Simulation summary

[rMS-RPBEl] Rh₂CoAl [Fm3̄m]: net magnetic moment = 0.60 μB/atom